First-principles data

SCAN gives monoclinic ordered CdSe0.75Te0.25 (space group No. 8) (shear strain of +1.12% between the [010] and [100] directions) a mean electron mass of 0.08 electron masses.
SevenNet-l3i5 (machine-learned potential) gives monoclinic SnZnO3 (space group No. 12) an energy of formation of -1.51 eV per atom.